Simulation summary

Compound  Symmetry  Case  Functional  Remark  Formation energy [eV]
Ti3Te  #223  neutral antisite Te on the Ti sublattice, in the titanium-rich limit, using a cell of 32 atoms  HSE06  doubtful: it includes the strain energy of another functional's geometry  1.3
Cs2SeS2  #36  neutral Se-site vacancy, relative to the pure elements, supercell of 40 atoms  r²SCAN+rVV10  -  1.0